Simulation summary

Calculations on the band of the Ga-O stretch of O bonded to Ga and Hf (the higher in wavenumber of 2 such; one mode per cell) at the reacting site after the step Hf-O-H* + GaMe3 → Hf-O-GaMe2* + CH4 (earlier: HfCl4 binds at O-H and loses Cl as HCl, then H2O replaces the grafted group's Cl with OH, releasing HCl (three times)) on α-cristobalite SiO2(101) with 4.9 single silanols per nm² (1.6 nm² cell) with rev-vdW-DF2 (remark: not checked against measurements; the product may have lower forms) yield an IR intensity per cell from the dynamic dipole normal to the surface of 1.1 km/mol.